DFT results

Mn2PtRh (space group P4/mmm) by r²SCAN → field gradient Vzz (Pt) 10.4 ×10²¹ V/m², field gradient's asymmetry (Pt) 0.00
GaS5ScSr2 (space group Cmc2_1), point defect V_{Sr}, Wyck. 4a, frac. coords. 0 0.12 0 by HSE (remark: further charges may be stable) → transition level above valence band (+2/0) 0.64 eV
CuRhS4Sn (space group Imma), hole transport by HSE06 + spin-orbit coupling → highest power factor over relaxation time (with a coefficient of at least 100 microvolt per K, 300 K) 15 ×10¹⁰ W/(m K² s)
IrSc3Te2Y3 (space group P-62m) by r²SCAN → field gradient Vzz (Ir) 17.2 ×10²¹ V/m², field gradient's asymmetry (Ir) 0.00, quadrupole coupling size (Ir) 340 MHz, highest NQR line (Ir) 170 MHz